Within PET-OMat-S+D3(BJ) (machine-learned potential), a neutral S interstitial in RbKSb2S4 (space group #5) (32-atom supercell, elemental reference states) is found to have a ΔEf of 0.54 eV.

Within DFT-r2SCAN, the (001) surface of Zr4NbC4 (space group I4/m) (4.7 Å film) is found to have a work function Φ of 3.31 eV.

A neutral Zn-site vacancy in ordered Mg2.5Zn0.5Ag2 (space group #123) (40-atom supercell, elemental reference states) was studied in PET-OMAD-S (machine-learned potential), where its ΔEf equals 0.49 eV.

V3Co4Ga (space group #69) was studied in PBEsol+DMFT, where its largest lasting magnetic moment of any d shell in the paramagnetic regime equals 0.675 Bohr magnetons, its maximum equal-time d-shell moment equals 1.938 Bohr magnetons and its effective mass enhancement equals 2.040.

A neutral Mn-on-Pt antisite in MnPtCu2 (space group #123) (cell size N_atoms = 32) was studied in DFT (LDA), where its N(E) within ~0.4 eV of EF equals 0.557 states/eV per atom, its spin polarisation near the Fermi level equals -29.40 %, its total spin moment ms of the cell equals 36.23 Bohr magnetons and its largest atomic spin magnetic moment equals 3.669 Bohr magnetons.

CrTiCN (space group #99) was studied in DFT-PBEsol, where its total magnetic moment per atom equals 0.42 μ_B/atom.

Fe2Pt6Ni (space group Fmmm) was studied in DFT-HSE06 (remark: doubtful: it includes the strain energy of another functional's geometry), where its E_form equals -0.44 eV per atom.

Within DFT-PBEsol, a nanosheet of CuF3 is found to have an ionization potential of 9.27 eV.

A neutral N interstitial in Sc3Zr (space group #12) (32-site supercell, μ_Sc at the Sc-rich limit) was studied in DFT-HSE06 (remark: doubtful: it includes the strain energy of another functional's geometry), where its ΔEf equals -3.90 eV.

As measured, CoPt (phase not stated) has a Young's modulus of 196.13 GPa (tempered after quenching, partly ordered). CoPt (space group #129) was studied in PET-OMat-S (machine-learned potential), where its Hill shear modulus equals 90.71 GPa, its VRH Young's modulus equals 237.6 GPa, its single-crystal elastic constant C11 equals 382.4 GPa, its single-crystal elastic constant C12 equals 103.2 GPa, its single-crystal elastic constant C13 equals 158.9 GPa and its single-crystal elastic constant C33 equals 272.4 GPa.

Bi2Sb2S2Te3Se (space group #8) was studied in SCAN (remark: doubtful: it includes the strain energy of another functional's geometry), where its BiSbSTe2–BiSbSSe2 mixing energy (Cm endmembers as reference) equals 10.44 meV atom⁻¹.

Within PET-OMat-S (machine-learned potential), a neutral P interstitial in GaAl5P3As3 (space group #6) (24-atom supercell, elemental reference states) is found to have a ΔEf of 3.12 eV.

Within DFT-r2SCAN, a neutral O interstitial in Mo4AgCuAl10 (space group #47) (cell size N_atoms = 32) is found to have a maximum displacement of a host atom from its unrelaxed position of 0.340 Å.

Within DFT-r2SCAN, MgVO3 (space group #63) is found to have a largest atomic spin magnetic moment of 0.789 Bohr magnetons.

Within DFT-PBEsol, LaFeCoB2 (space group I-4m2) is found to have a single-crystal elastic constant C33 of 197.8 GPa, a single-crystal elastic constant C44 of 52.30 GPa, a polycrystalline Poisson's ratio ν (Hill average) of 0.268, a longitudinal sound velocity vl (polycrystalline) of 5.929 km/s, a shear sound speed (polycrystalline) of 3.337 km/s and a Debye temperature from elastic constants of 469.7 K.

Cl at the Se position (site 2 of 10) in a sheet of Hf3ZrTiSe10 (1 in every 20 substituted) was studied in vdW-DF-cx, where its work function Φ equals 5.15 eV.